Calculated properties

## the gas-phase ligand exchange Cu(hfac)(vtms) + BH3 → CuH(vtms) + BH2OC(CF3)(CHC(CF3)(O)), hfac: hexafluoroacetylacetonate, vtms: vinyltrimethylsilane, SiC5H12
transition-state theory with Eckart tunneling on PW6B95-D3(BJ)//ωB97X-D3(BJ) results
remark: not checked against measurements; overstated, as the saddle lies below the reactants
log10 of the rate constant in cm³ molecule⁻¹ s⁻¹ (100 °C, high-pressure limit): -10.2
log10 of the rate constant in cm³ molecule⁻¹ s⁻¹ (200 °C, high-pressure limit): -9.6
log10 of the rate constant in cm³ molecule⁻¹ s⁻¹ (300 °C, high-pressure limit): -9.7
log10 of the rate constant in cm³ molecule⁻¹ s⁻¹ (400 °C, high-pressure limit): -10.2

## SiO₂ on Si₀.₇₅Ge₀.₂₅(110) biaxially strained to the Si lattice constant, O atom (bonded to 1 B at 1.36 Å and 1 Si at 1.63 Å with an angle of 141°; bonded to the added B; 1.7 Å into the amorphous SiO2 from the interface) at a Si dangling bond (backed by two O and one Si) with B in place of the Si (charge 0; 1.1 Å into the amorphous SiO2 from the interface) in a stack
PBEsol ΔSCF on HSE06 geometries results
remark: atoms' shifts narrowly missed their lab check; one small model of the interface
core-level O 1s binding-energy shift (relative to the same atom without the defect): 0.36 eV
initial-state part of the O 1s shift (relative to the same atom without the defect): 0.41 eV
final-state (screening) part of the O 1s shift (relative to the same atom without the defect): -0.05 eV

## amorphous indium gallium oxide with an atomic In:Ga ratio of 2:1, In atom (bonded to 6 O; 3.55 Å from the defect) at an O vacancy holding two H (charge 0; as two H on metals; the missing O was bonded to 2 In and 2 Ga; nearest metals Ga at 2.0 Å, Ga at 2.0 Å, In at 2.6 Å, In at 2.6 Å and Ga at 3.5 Å)
r2SCAN meta-GGA results
remark: such values missed their lab check, which had only other elements; a learned potential made the glass
quadrupole coupling C_Q of ¹¹⁵In: 370 MHz
field-gradient asymmetry η: 0.79

## scission of surface-bound CF₃C(O)₂CC(CF₃)O into surface-bound CC(CF₃)O and CF₃C(O)O on Rh(100)
RPBE//rev-vdW-DF2 results
remark: not checked against measurements
reaction energy (each species adsorbed separately): -1.36 eV

## a-HfO₂/a-SiO₂ between TiN(001) electrodes with 1.7 extra O atoms per nm², Si atom (bonded to 3 O at 1.61 to 1.67 Å and 1 Si at 2.41 Å; 1.5 Å from the defect's centre; 4.2 Å into the amorphous SiO2 from the electrode's outer plane) at an O vacancy (4.1 Å into the amorphous SiO2 from the electrode's outer plane) in a stack
LAK ΔSCF on r2SCAN geometries results
remark: atoms' shifts narrowly missed their lab check; one small model of the interface; the stack has a lower, rebuilt form; the oxide's binding energies are probably too high
core-level Si 2p binding energy (from the Fermi level, calibrated to one measured line): 103.45 eV

## β-Ga₂O₃, point defect Cd_Ga, 6-coordinate Ga site, mean Ga–O bond length 2.00 Å, spin-only moments 2 μB (charge +1) and 1 μB (charge 0)
HISS results
remark: this method missed its lab check
transition level above valence band (+1/0): 1.13 eV
transition level below conduction band (+1/0): 4.26 eV

## clean hexagonal La₂O₃(0001), surface O atom (bonded to O and 4 La; 2.3 Å below the adsorbate-free surface's top heavy atom) beside reacted XeF2 (split into Xe (on La) and 2 × F (on La)), areal coverage of 0.83 per square nanometer
r2SCAN ΔSCF on r2SCAN+rVV10 geometries results
remark: its lab check passed, but had no case like this; the substrate's O line converged slowly; other products may be lower; a little less sure, as it converged slowly
core-level O 1s binding-energy shift (relative to the substrate's own line): 2.98 eV
final-state (screening) part of the O 1s shift (relative to the substrate's own line): 0.49 eV

## alpha-quartz SiO₂, C_Si–v_O center, net spin moment: 1 μB for charge +1, 0 μB for charge 0, metastable defect configuration for charge +1
HSE06 + one-dimensional multiphonon theory results
remark: one charge is never the lowest (negative U); one vibration describes it poorly; near or past the s-wave limit, so it only shows fast capture; such values missed their lab check badly, and real capture can be far faster
direct multiphonon capture cross-section at 300 K (hole capture at charge 0): 2.8e-14 cm²
direct multiphonon capture cross-section at 150 K (hole capture at charge 0): 4.3e-14 cm²
direct multiphonon capture cross-section at 450 K (hole capture at charge 0): 2.1e-14 cm²
direct multiphonon capture coefficient at 300 K (hole capture at charge 0): 1.6e-07 cm³/s
activation energy of the capture cross-section near 300 K (hole capture at charge 0): -0.02 eV

## gaseous TaCl4(hfac), name: tetrachloro(hexafluoroacetylacetonato)tantalum
binary-encounter-Bethe (BEB) theory on G0W0 levels//ωB97X-D3(BJ) results
remark: not checked against measurements
total electron-impact ionization cross section at 12 eV: 0.277 Å²
total electron-impact ionization cross section at 15 eV: 2.98 Å²
total electron-impact ionization cross section at 20 eV: 9.33 Å²
total electron-impact ionization cross section at 30 eV: 20.1 Å²
total electron-impact ionization cross section at 50 eV: 30.5 Å²
total electron-impact ionization cross section at 70 eV: 33.8 Å²

## 4H-SiC in P6₃mc, hexagonal, defect pair of a gallium-on-silicon substitution and a vanadium-on-silicon substitution, at the h site of Si and the k site of Si, spin moment 1 μB in charge state -1 and 2 μB in charge state -2
r2SCAN meta-GGA results
remark: the pair isn't bound at some charges; such energies were too low in their lab check
vertical photoionization energy (electron release from charge -2): 0.58 eV
vertical emission energy if radiative (hole capture at charge -2): 2.02 eV

## amorphous indium zinc oxide with an atomic In:Zn ratio of 1:1, O atom (bonded to 1 In and 3 Zn at 1.89 to 2.14 Å), sample 7, generated by quenching, no defect introduced
LAK on r2SCAN geometries results
remark: such values missed their lab check; a learned potential made the glass
quadrupole coupling C_Q of ¹⁷O: -2.28 MHz

## interstitial H near the interface of GeO2 on Ge(001), 0.1 Å into the Ge from interface 2, bonded to 1 O at charge +1, bonded to 1 O at charge -1
HISS results
remark: one site in one model; shallow levels aren't counted; the H stays a proton, with its electrons on the stack's own atoms
stable charge with the Fermi level at the VBM of Ge: 1 e
stable charge with the Fermi level at the CBM of Ge: -1 e